{"formula": "O8 Ti1 V1 W2", "sg": "Cm", "xc": "DFT (r2SCAN)", "calculated band gap [eV]": 0.00}